With HSE06-D3(BJ)//r²SCAN+rVV10, we obtain for the reaction O-H* + SiCl4 + NMe3 → O-SiCl3* + NMe3·HCl (first ligand exchange) on (101)-oriented alpha-cristobalite SiO2 with a silanol number of 4.9 OH/nm2 (all single silanols) (cell area 1.63 nm²) (remark: r2SCAN+rVV10 missed its lab check on barriers; a lower path may exist) a barrier height ΔE‡ referenced to the adsorbed reactant state of 0.78 eV, an energy of the transition state with respect to the infinitely separated reactants of -0.64 eV, an E_a,rev (from adsorbed products) of 2.05 eV and an overall barrier for reaction and desorption, taken as the largest uphill energy difference from any earlier to any later state of 1.46 eV.